Computed values

formula	system	theory	remark	result
amorphous Si3N4 with 4.3×10¹⁴ cm⁻² NH2 and 4.3×10¹⁴ cm⁻² NH	WOCl4 adsorbed, slab cell with a surface area of 1.16 nm²	transition-state theory on rev-vdW-DF2//r2SCAN+rVV10	not checked against measurements; includes a surface proton's move; one patch of a glass that a learned potential made; the slab has a lower form	Arrhenius E_des for intact molecular desorption at 250 °C 1.70 eV; log10 of the rate constant for non-dissociative desorption in s⁻¹ at 150 °C -1.7; log10 of the rate constant for non-dissociative desorption in s⁻¹ at 250 °C 2.2; log10 of the rate constant for non-dissociative desorption in s⁻¹ at 350 °C 4.8; log10 of the rate constant for non-dissociative desorption in s⁻¹ at 450 °C 6.7
amorphous SiO2 with 4.1×10¹⁴ OH/cm²	tricarbonyl(1,3-cyclohexadiene)ruthenium adsorbed on a full inhibitor layer of bis(dimethylamino)dimethylsilane (bound by SiMe2(NMe2)2 + H* → SiC4H12N* + C2H7N; 2.1 per nm²), less one molecule per cell,, slab cell with a surface area of 1.45 nm²	transition-state theory on ωB97M-V//r2SCAN+rVV10	not checked against measurements; one patch of a glass that a learned potential made; the reference layer relaxed to a lower form; the slab has a lower form; with estimated vibrations	Arrhenius E_des for intact molecular desorption at 250 °C 0.66 eV; log10 of the rate constant for non-dissociative desorption in s⁻¹ at 150 °C 10.2; log10 of the rate constant for non-dissociative desorption in s⁻¹ at 250 °C 11.7; log10 of the rate constant for non-dissociative desorption in s⁻¹ at 350 °C 12.7
bare W(110) slab	trichloro(cyclopentadienyl)hafnium adsorbed on a full inhibitor layer of acetylacetone (enol) (bound by Hacac → C5H7O2* + ½ H2; 2.7 per nm²), less one molecule per cell,, slab cell with a surface area of 1.48 nm²	transition-state theory on rev-vdW-DF2//r2SCAN+rVV10	not checked against measurements; with estimated vibrations	Arrhenius E_des for intact molecular desorption at 250 °C 2.09 eV; log10 of the rate constant for non-dissociative desorption in s⁻¹ at 150 °C -6.2; log10 of the rate constant for non-dissociative desorption in s⁻¹ at 250 °C -1.4; log10 of the rate constant for non-dissociative desorption in s⁻¹ at 350 °C 1.8
bare Ru(0001)	(ethylcyclopentadienyl)(pyrrolyl)ruthenium adsorbed on a full inhibitor layer of acetic acid (bound by AcOH → C2H3O2* + ½ H2; 7.6 per nm²), less one molecule per cell,, 1.57 nm² cell	transition-state theory on optB88-vdW//r2SCAN+rVV10	not checked against measurements; with estimated vibrations	Arrhenius E_des for intact molecular desorption at 250 °C 0.67 eV; log10 of the rate constant for non-dissociative desorption in s⁻¹ at 150 °C 10.0; log10 of the rate constant for non-dissociative desorption in s⁻¹ at 250 °C 11.5; log10 of the rate constant for non-dissociative desorption in s⁻¹ at 350 °C 12.5
amorphous HfO2 with 6.7×10¹⁴ OH/cm²	(cyclopentadienyl)tris(dimethylamido)hafnium adsorbed on a full inhibitor layer of ethanethiol (bound by EtSH + OH* → C2H5S* + H2O; 3.3 per nm²), less one molecule per cell,, slab cell with a surface area of 1.19 nm²	transition-state theory on ωB97M-V//r2SCAN+rVV10	not checked against measurements; one patch of a glass that a learned potential made; with estimated vibrations	Arrhenius E_des for intact molecular desorption at 250 °C 1.29 eV; log10 of the rate constant for non-dissociative desorption in s⁻¹ at 150 °C 3.8; log10 of the rate constant for non-dissociative desorption in s⁻¹ at 250 °C 6.7; log10 of the rate constant for non-dissociative desorption in s⁻¹ at 350 °C 8.7
amorphous Al2O3 with no terminating surface groups	RuO4 adsorbed, slab cell with a surface area of 1.11 nm²	transition-state theory on HSE06-D3(BJ)//r2SCAN+rVV10	not checked against measurements; one patch of a glass that a learned potential made	Arrhenius E_des for intact molecular desorption at 250 °C 1.32 eV; log10 of the rate constant for non-dissociative desorption in s⁻¹ at 150 °C 1.8; log10 of the rate constant for non-dissociative desorption in s⁻¹ at 250 °C 4.8; log10 of the rate constant for non-dissociative desorption in s⁻¹ at 350 °C 6.8; log10 of the rate constant for non-dissociative desorption in s⁻¹ at 450 °C 8.3
bare Cu(111)	bis(ethylcyclopentadienyl)ruthenium adsorbed on a full inhibitor layer of ethanol (bound by EtOH → C2H5O* + ½ H2; 4.7 per nm²), less one molecule per cell,, 1.48 nm² cell	transition-state theory on optB88-vdW//r2SCAN+rVV10	not checked against measurements; with estimated vibrations	Arrhenius E_des for intact molecular desorption at 250 °C 0.82 eV; log10 of the rate constant for non-dissociative desorption in s⁻¹ at 150 °C 8.5; log10 of the rate constant for non-dissociative desorption in s⁻¹ at 250 °C 10.4; log10 of the rate constant for non-dissociative desorption in s⁻¹ at 350 °C 11.6
pristine TiN(100)	(2,4-dimethylpentadienyl)(ethylcyclopentadienyl)ruthenium adsorbed on a full inhibitor layer of 3-hexyne (bound by hexyne → C6H9* + ½ H2; 2.8 per nm²), less one molecule per cell,, slab cell with a surface area of 1.78 nm²	transition-state theory on r2SCAN+rVV10	not checked against measurements; its electronic state is in doubt; with estimated vibrations	Arrhenius E_des for intact molecular desorption at 250 °C 0.89 eV; base-10 logarithm of the Arrhenius A factor for non-dissociative desorption in s⁻¹ at 250 °C 18.9; log10 of the rate constant for non-dissociative desorption in s⁻¹ at 150 °C 8.3; log10 of the rate constant for non-dissociative desorption in s⁻¹ at 250 °C 10.4; log10 of the rate constant for non-dissociative desorption in s⁻¹ at 350 °C 11.7